Computed values

bare Ru(0001) versus amorphous Si2N2O with 1.7 NH2, 3.4 OH and 3.4 NH per nm², initial uptake of bis(ethylcyclopentadienyl)ruthenium after the inhibitor aniline (100 Pa; a full layer wherever it stays), 10 Pa precursor partial pressure; transition-state theory on optB88-vdW//r²SCAN+rVV10 (no better than guessing on published processes) (remark: r2SCAN+rVV10 missed its lab check on sticking probabilities; first steps on ideal surfaces, not a film's selectivity; one patch of a glass that a learned potential made; the slab has a lower form; this approach missed its lab check on selectivity; uptake on Ru(0001) may be too high; uptake on Si2N2O may be too high); log10 of the uptake rate ratio of Ru(0001) to Si₂N₂O at 150 °C 20.8; log10 of the uptake rate ratio of Ru(0001) to Si₂N₂O at 250 °C 16.7; log10 of the uptake rate ratio of Ru(0001) to Si₂N₂O at 350 °C 13.9